We ran PBEsol ΔSCF on HSE06 geometries on an As atom (bonded to 1 Ga at 2.46 Å, 1 Al at 2.51 Å and 1 In at 2.69 Å; 0.0 Å from the defect's centre; 0.8 Å into the In0.5Ga0.5As from the interface) at an As dangling bond (backed by one Al, one Ga and one In) (charge -1; 0.8 Å into the In0.5Ga0.5As from the interface) in a stack of Al₂O₃ film on the As-terminated In₀.₅Ga₀.₅As(001) substrate (remark: atoms' shifts narrowly missed their lab check; one small model of the interface; the alloy is an ordered stand-in) and found that its As 3d BE shift vs. the same atom without the defect is -1.17 eV, its As 3d initial-state shift referenced to the same atom without the defect is -0.87 eV and its As 3d chemical shift due to final-state effects, relative to the same atom in the defect-free system is -0.30 eV.